DFT results

crystal & space group & functional & largest lasting moment of a d shell in the paramagnet [μB] & largest instantaneous moment of a d shell [μB] \\
\hline
L10 FeNi & P4/mmm & PBEsol+DMFT & 2.083 & 2.504 \\